Calculated properties

Formula  Space group  System  Theory  Work function [eV]  experimental value
(0001) 4H-gold surface  -  16.7 Å thick  PBE  5.24  Au (Fm-3m): work function 5.1 eV (photoelectric)
(110) ordered W0.5Mo0.5Ge0.5Si1.5 surface  #99  9.2 Å thick  PW91  4.19  -